Computed values

At the HSE06 on r2SCAN geometries level, an O atom (bonded to 1 In and 2 Ga; 3.00 Å from the defect) at an O vacancy holding one H (charge +1; as H on metal; the missing O was bonded to 2 In, 1 Ga and 1 Zn; nearest metals Ga at 1.6 Å, Zn at 2.0 Å, In at 2.2 Å, In at 2.6 Å and Zn at 3.3 Å) in non-crystalline InGaZnO4 formed by cooling at 3 kelvin per picosecond (remark: such values missed their lab check; a learned potential made the glass) shows a quadrupole coupling C_Q of ¹⁷O of 4.97 MHz.